1. Sc3C4 [P4/mnc]: r²SCAN shortest C–C distance 1.28 Å, minimum Sc–C interatomic distance 2.16 Å
2. RuMn3Sc2(20-1) surface [C2/m], terminated by a half-occupied layer of Mn over Sc: r²SCAN tensile surface stress τ averaged over in-plane directions 1.4 N/m
3. SiC(10-10) surface [P63mc], terminated by SiC (out of Si5C5) over Si4C4 (out of Si5C5) and Si6C6: r²SCAN tensile surface stress τ averaged over in-plane directions -0.5 N/m
4. Be5Co(100) surface [F-43m], terminated by a half-occupied layer of Be over 2 Be: r²SCAN workfunction 4.9 eV
5. Sb0.5V1.5O5 [C2/c], chemically disordered alloy: r²SCAN formation enthalpy -2.2 eV per atom
6. SnPtTe(110) surface [P213], terminated by Pt2SnTe over 2 Sn: r²SCAN workfunction 4.5 eV
7. AlInP2 [I-42d], phosphorus-on-indium antisite (PIn): r2SCAN with HSE06 band edges number of unpaired electrons (q = +2) 0.00, number of unpaired electrons (q = +1) 1, number of unpaired electrons (q = 0) 0.00, number of unpaired electrons (q = -1) 1
8. MgSrF4(010) surface [Cmc21], terminated by F over SrF, from the bulk band edges: HSE06 IP 9.9 eV
9. Sb8Se3S9(01-1) surface [P-1], terminated by 2 S over Se: r2SCAN+rVV10 S surface-atom displacement along the outward normal, referenced to the slab center -0.05 Å
10. MgCdTeSe [R3m], (11-20) surface, ending in MgCdTeSe over MgCdTeSe: r2SCAN+rVV10 surface formation energy 0.4 J/m²
11. Sn5Al4Li9(10-11) surface [P-3m1], terminated by a half-occupied layer of Li over Sn: r²SCAN workfunction 3.7 eV
12. Mg2BaSb2(001) surface [I4/mmm], terminated by a half-occupied layer of Ba over Sb, from the bulk band edges: HSE06 IP 2.2 eV
13. IrBaP [P213], dilute limit of Al doping: r²SCAN (remark: it replaces P; with a chemical potential of -2.54 eV for the replaced atom) E_sol relative to the pure solute element -0.65 eV
14. ZnCdTeSe(010) surface [Cc], terminated by CdTe over ZnSe, from the bulk band edges: HSE06 conduction band minimum below the vacuum level 4.1 eV
15. ZrHfO4 [Pc], scandium-yttrium pair (ScHf–YHf), alloy in an ordered configuration: PBE0 (remark: the host may rearrange around Sc_Hf–Y_Hf(+2); the host may rearrange around Sc_Hf–Y_Hf(+1)) (2+/+) charge transition level above the VBM 0.81 eV
16. Au3Y(010) surface [Pmmn], terminated by a half-occupied layer of YAu over Au: r²SCAN Y surface-atom displacement along the outward normal, referenced to the slab center -0.25 Å, Au surface-atom displacement along the outward normal, referenced to the slab center -0.15 Å
17. GaSb-I, beryllium-silicon pair (BeGa–SiSb): HSE06 pairing energy (Fermi level at the valence band maximum, positive means attraction) -0.50 eV, pairing energy (Fermi level in the middle of the gap, positive means attraction) -0.50 eV, pairing energy (Fermi level at the conduction band minimum, positive means attraction) -0.50 eV, pairing energy (neutral pair from neutral constituents, positive means attraction) -0.50 eV
18. RhSrGeN(001) surface [P4/nmm], terminated by SrN over Ge: r²SCAN surface formation energy 0.8 J/m²
19. BiScB2O6 [R-3], hydrogen interstitial (H_i), under the most favorable growth conditions for the defect: r2SCAN with HSE06 band edges defect formation energy at mid-gap 1.26 eV
20. CrVO4-type TiPO4 [Cmcm], neutral phosphorus vacancy (VP), under phosphorus-rich conditions: r2SCAN+U E_form 5.9 eV
21. Ti0.375Zr0.625O2 [P21/c], chemically disordered alloy: r²SCAN formation enthalpy -3.5 eV per atom
22. C40 TaSi2(10-11) surface, terminated by 2 Si over Si: r²SCAN workfunction 5.2 eV [measured: TaSi2 (P6222): work function = 4.71 eV (298 K)]
23. Aurivillius-phase W2Bi2O9(010) surface [Pbcn], terminated by 2 O over 4 O, from the bulk band edges: r²SCAN conduction band minimum below the vacuum level 4.7 eV
24. trigonal NbLiO3, ruthenium at the niobium position (RuNb): HSE06 (remark: further charges may be stable) (0/−) charge transition level above the VBM 2.89 eV, (0/−) charge transition level below the CBM 2.23 eV, (−/2−) charge transition level above the VBM 3.39 eV, (−/2−) charge transition level below the CBM 1.73 eV, (2−/3−) charge transition level above the VBM 4.04 eV, (2−/3−) charge transition level below the CBM 1.08 eV